compound, method, remark, 0 K thermochemical threshold energy [eV]
gas-phase dissociative electron attachment e⁻ + TaCl4(SMe) → TaCl3(SMe)⁻ + Cl, CCSD(T)//ωB97X-D3(BJ), not checked against measurements, 2.11